DFT results

We ran r²SCAN on tetragonal LaNiZnGe2 (I-4m2) and found that its cell volume per atom is 18.2 A^3/atom. We ran HSEsol on rhombohedral Zr2Hf3Ir (R-3m) and found that its cell volume per atom is 20.8 A^3/atom. When monoclinic Na2MgZrTe4 (P2/m) is calculated with r²SCAN+SOC, the cell volume per atom is 29.1 A^3/atom. We ran GGA-PBEsol on tetragonal LuTi2Ga4 (I4/mmm) (+2.4% uniaxial strain along [001]) and found that its cell volume per atom is 17.0 A^3/atom. When InAuNiSn (P3m1) (+1.5% biaxial strain in the (11-20) plane) is calculated with HSE, the cell volume per atom is 19.8 A^3/atom. We ran PET-MAD-S 1.6 (machine-learned potential) on hexagonal SnGe (P-6m2) and found that its cell volume per atom is 29.1 A^3/atom. When monoclinic CuSn2 (C2/m) is calculated with mBEEF, the cell volume per atom is 20.4 A^3/atom. When tetragonal Ba3Mn2S6 (I4/mmm) is calculated with GGA-PBEsol, the cell volume per atom is 24.1 A^3/atom. We ran GGA-PBEsol on tetragonal ScGaAl2N4 (P-42m) (-3% uniaxial strain along [001]) and found that its cell volume per atom is 11.5 A^3/atom. When rhombohedral Pb4CdSe2Te3 (R3m) is calculated with DFT-LDA, the cell volume per atom is 28.8 A^3/atom. We ran GGA-PBEsol on MgSn2Zn4O7 (R3m) and found that its cell volume per atom is 13.3 A^3/atom. We ran PBEsol+U on monoclinic Li5CuO4 (C2/m) (-1.5% biaxial strain in the (100) plane) and found that its cell volume per atom is 9.4 A^3/atom. When tetragonal Y2NBi (P4/nmm) (-2% biaxial strain in the (110) plane) is calculated with r²SCAN+SOC, the cell volume per atom is 22.6 A^3/atom. We ran LAK on Al4P3As (R3m) and found that its cell volume per atom is 21.4 A^3/atom. We ran r²SCAN on tetragonal TiGeO4 (I-4m2) (+2% biaxial strain in the (001) plane) and found that its cell volume per atom is 11.2 A^3/atom. We ran vdW-DF on cubic Rb2HgSe (Fm-3m) and found that its cell volume per atom is 36.5 A^3/atom. When orthorhombic Ga2In3As3Sb2 (Imm2) is calculated with Hartree-Fock, the cell volume per atom is 29.6 A^3/atom. When SrZn2F6 (P-31m) (-2% uniaxial strain along [1-100]) is calculated with GGA-PBEsol, the cell volume per atom is 14.0 A^3/atom. We ran DFT-LDA on trigonal Hf2ZrSe2Te4 (P3m1) (+1.6% uniaxial strain along [11-20]) and found that its cell volume per atom is 26.5 A^3/atom. When tetragonal HfIrAu2 (P4/mmm) is calculated with rSCAN, the cell volume per atom is 17.1 A^3/atom. We ran LAK on orthorhombic SnSi7 (Pmm2) (at 1.5 GPa) and found that its cell volume per atom is 21.7 A^3/atom. When cubic ZrPd3B (Pm-3m) is calculated with DFT-LDA, the cell volume per atom is 14.5 A^3/atom. We ran PET-MAD-S 1.6 (machine-learned potential) on monoclinic NaPS2 (C2/c) and found that its cell volume per atom is 21.8 A^3/atom. When TiNbSe4 (P2/m) is calculated with HSE06+D3(BJ), the cell volume per atom is 20.0 A^3/atom. When tetragonal NiPdIn4 (P4/mmm) is calculated with SCAN+rVV10, the cell volume per atom is 20.2 A^3/atom. We ran r²SCAN on monoclinic Ga3AlP4 (Cm) and found that its cell volume per atom is 20.5 A^3/atom. We ran PET-OMAD-S (machine-learned potential) on hexagonal Zr2S (P63/mmc) (-0.75% uniaxial strain along [0001]) and found that its cell volume per atom is 19.7 A^3/atom. We ran GGA-PBEsol on Nb10SnPb (C2/m) (remark: doubtful: it relaxed to a cell whose proportions differ from the given one's by over 8%) and found that its cell volume per atom is 18.2 A^3/atom. We ran DFT-LDA on monoclinic CdHgZn2Te4 (Cm) (+2% uniaxial strain along [100]) and found that its cell volume per atom is 30.6 A^3/atom. We ran SG4 on orthorhombic TaAlB (Cmcm) and found that its cell volume per atom is 12.4 A^3/atom. When V6B3C (Amm2) is calculated with GGA-PBEsol, the cell volume per atom is 9.4 A^3/atom. We ran HSEsol on tetragonal FeMn3Al2 (P4/mmm) and found that its cell volume per atom is 14.4 A^3/atom.